First-principles data

gas-phase dissociative ionization e⁻ + InMe(NEtMe) → In(NEtMe)⁺ + CH3 + 2 e⁻ by ωB97M-V//ωB97X-D3(BJ) (remark: not checked against measurements) => thermochemical threshold Eth(0 K) 7.63 eV